Simulation summary

rVV10 predicts that a thin film exposing the (010) face of TiPtSi₂ (approximately 11 Å thick, indexed in the ordered unit cell, with Ge on the outermost Si sites) has an electron work function of 4.18 eV. PBE+D3(BJ) gives a 2D slab of SbGaSe₂Te [R3m] (number of layers: 2) (remark: doubtful) an electron work function of 4.14 eV.